First-principles data

According to PBEsol, MoTi₂Nb (Fm-3m) has a mean density of states in a window of roughly ±0.2 eV centred on EF of 1.797 states/eV per atom, a ⟨vF⟩ of 4.003 10⁵ m/s, a directionally averaged bare plasma frequency of 7.872 eV and a mean ρ0 × λ over crystal directions of 3.891 10⁻¹⁶ Ω m².